## KCoIO₆ (P312)
r²SCAN+U results
mass per unit volume: 4.10 g/cc
energy relative to the most stable decomposition products: 18 meV/atom

## GdMgAgZn (F4̄3m)
PBE results
mass per unit volume: 6.93 g/cc
energy relative to the most stable decomposition products: 1 meV/atom
cohesive energy: 2.52 eV per atom
DOS at the Fermi level: 0.53 per eV per atom

## Ba₃CaP₂Cl₂ (Cm)
r²SCAN+rVV10 results
mass per unit volume: 3.75 g/cc
energy relative to the most stable decomposition products: 31 meV/atom
cohesive energy: 4.29 eV per atom

## ScCoSi (Pnma)
r²SCAN results
mass per unit volume: 5.04 g/cc
energy relative to the most stable decomposition products: -58 meV/atom
cohesive energy: 5.26 eV per atom
DOS at the Fermi level: 0.33 per eV per atom

## SrCaSi₂N₄ (P2₁)
r²SCAN results
mass per unit volume: 3.98 g/cc
cohesive energy: 5.42 eV per atom

## O (Cmcm), no spin
r²SCAN+D4 results
mass per unit volume: 2.24 g/cc
measured: O (solid): density = 1.568 g/cm³ (0 K)

## Si₂H₆Te (P2₁)
r²SCAN+rVV10 results
mass per unit volume: 2.21 g/cc
cohesive energy: 2.92 eV per atom

## Ba₂LaSc₃O₈ (P4mm)
PBE results
mass per unit volume: 5.26 g/cc
cohesive energy: 6.44 eV per atom

## Ba₂MnF₆ (I4/mmm)
r²SCAN+U results
mass per unit volume: 5.19 g/cc
energy relative to the most stable decomposition products: 22 meV/atom

## RbYO₂ (R3̄m)
r²SCAN results
mass per unit volume: 5.02 g/cc
energy relative to the most stable decomposition products: -115 meV/atom
cohesive energy: 5.59 eV per atom

## Mn₂RhIn (I4/mmm)
r²SCAN results
mass per unit volume: 8.56 g/cc
cohesive energy: 3.84 eV per atom
DOS at the Fermi level: 0.436 per eV per atom

## Ru2FeSi (Fm-3m)
PBE results
mass per unit volume: 9.23 g/cc
energy relative to the most stable decomposition products: -29 meV/atom
cohesive energy: 6.09 eV per atom
DOS at the Fermi level: 0.68 per eV per atom

## EuRh₃B₂ (P6/mmm)
PBE results
mass per unit volume: 9.89 g/cc
energy relative to the most stable decomposition products: -11 meV/atom
cohesive energy: 5.89 eV per atom
DOS at the Fermi level: 0.53 per eV per atom

## BaRh₂Ga (P6₃/mmc)
r²SCAN+rVV10 results
mass per unit volume: 7.33 g/cc
energy relative to the most stable decomposition products: 75 meV/atom
cohesive energy: 4.69 eV per atom
DOS at the Fermi level: 0.79 per eV per atom

## BeSO₄ (Cc)
PBE results
mass per unit volume: 2.31 g/cc
cohesive energy: 5.02 eV per atom
measured: BeSO4 (I-4): density = 2.43 g/cm³ (printed as specific gravity)

## half-Heusler NbCoSb (F4̄3m)
r²SCAN results
mass per unit volume: 8.64 g/cc
cohesive energy: 4.76 eV per atom
DOS at the Fermi level: 1.14 per eV per atom
measured: density = 8.853 g/cm³ (half-Heusler, polycrystal, from lattice constant, hot pressed at 1000 C, X-ray density)

## Th₂RhSi₃ (Fmmm)
r²SCAN results
mass per unit volume: 8.73 g/cc
cohesive energy: 6.22 eV per atom
DOS at the Fermi level: 0.309 per eV per atom

## Mn₃F₇ (Cc)
r²SCAN+U results
mass per unit volume: 3.33 g/cc
energy relative to the most stable decomposition products: 50 meV/atom

## BaRh6As4 (I4/mmm)
r²SCAN results
mass per unit volume: 8.82 g/cc
cohesive energy: 4.91 eV per atom
DOS at the Fermi level: 0.31 per eV per atom

## Hf₂TcOs (Fm3̄m)
r²SCAN results
mass per unit volume: 15.74 g/cc
energy relative to the most stable decomposition products: -16 meV/atom
cohesive energy: 7.48 eV per atom
DOS at the Fermi level: 0.67 per eV per atom

## Co₂PoI₅ (P1)
r²SCAN+rVV10 results
mass per unit volume: 6.51 g/cc
cohesive energy: 2.59 eV per atom

## SrNiF₆ (R3̄m)
r²SCAN+U results
mass per unit volume: 4.48 g/cc

## Cu₂Pd₃F₁₀ (P2₁/c)
r²SCAN results
mass per unit volume: 5.45 g/cc
energy relative to the most stable decomposition products: 19 meV/atom
cohesive energy: 3.49 eV per atom

## LiEu₄B₃N₆ (Im3̄m)
PBE results
mass per unit volume: 6.16 g/cc
energy relative to the most stable decomposition products: -14 meV/atom
cohesive energy: 5.36 eV per atom
DOS at the Fermi level: 0.21 per eV per atom
measured: density = 5.93 g/cm³ (cubic, X-ray density)